DFT results

formula & case & method & remark & passivation reaction energy (negative if exothermic) exchanging atoms with orthorhombic S8 and N2 molecules (Fermi level at mid-gap of GaN) [eV] \\
\hline
an N dangling bond (backed by three Ga) with S in place of the N near the interface of SiO2 on the polar faces of GaN & 1.1 Å into the GaN from interface 2, the N face, (000-1), of GaN against SiO2 & HISS & one site in one model; not checked against measurements & -1.56 \\